Q: What does PBE give for SnTiSr2O6 [I4/m, No. 87] (remark: doubtful: it includes the strain energy of another functional's geometry)?
A: The energy of mixing from SrTiO3 and SrSnO3 in the I4/mcm structure is 2.844 meV/atom.